Simulation summary

At the DFT-PBEsol level, Ca1 H2 Li4 P2 Pb1 [#38] ((1,1) superlattice) shows a formation enthalpy of -0.52 eV per atom.
At the DFT-PBEsol level, Co3 Ge2 Pt1 Si2 Zr2 [#25] ((1,1) superlattice) shows a formation enthalpy of -0.75 eV per atom.
At the MACE-MPA-0 (machine-learned potential) level, Rh2SnSiS2 [P-1] (4 + 4 superlattice) shows a formation enthalpy of -0.51 eV per atom.
According to TPSS, In1 Pd1 Pt1 Y1 [#186] (remark: doubtful: it includes the strain energy of another functional's geometry) has a formation enthalpy of -0.88 eV per atom.